Computed values

Within r²SCAN+rVV10, trigonal Ag$_{5}$HgSbO$_{6}$ (space group P$\bar{3}$1c, trigonal) is found to have a heat of formation of -0.63 eV/atom.
Within r²SCAN+rVV10, rhombohedral LuYO$_{3}$ (space group R3c, rhombohedral) is found to have a heat of formation of -3.88 eV/atom.
Within r²SCAN+rVV10, tetragonal KNa$_{2}$Li$_{2}$Bi$_{4}$ (space group I4/mmm, tetragonal) is found to have a heat of formation of -0.43 eV/atom.
monoclinic PtSi$_{2}$As$_{2}$ (space group Cc, monoclinic) was studied in r²SCAN, where its heat of formation equals -0.37 eV/atom.
CuNbCl6 (space group P3) was studied in r²SCAN+D4, where its heat of formation equals -1.32 eV/atom.
rhombohedral magnesium orthotellurate (space group R$\bar{3}$, rhombohedral) was studied in r²SCAN, where its heat of formation equals -2.34 eV/atom.
In experiments on GaS (P63/mmc), the formation enthalpy is -209.3 kJ/mol (298 K). β-gallium(II) sulfide (space group P6$_{3}$/mmc, hexagonal) was studied in HSE06, where its heat of formation equals -0.76 eV/atom.
orthorhombic ordered Ga$_{0.5}$Al$_{0.5}$Cl$_{2}$ (space group Pnna, orthorhombic) was studied in r²SCAN, where its heat of formation equals -1.48 eV/atom.
rhombohedral Zr$_{2}$PSe$_{2}$ (space group R$\bar{3}$m, rhombohedral) was studied in r²SCAN+rVV10, where its heat of formation equals -1.57 eV/atom.
monoclinic KI$_{3}$Br$_{2}$ (space group P2$_{1}$/m, monoclinic) was studied in r²SCAN, where its heat of formation equals -0.69 eV/atom.
Within r²SCAN, monoclinic LiCaFeAs$_{2}$ (space group P2$_{1}$/c, monoclinic) is found to have a heat of formation of -0.81 eV/atom.
LiCuBeSi (space group F-43m) was studied in r²SCAN, where its heat of formation equals -0.05 eV/atom.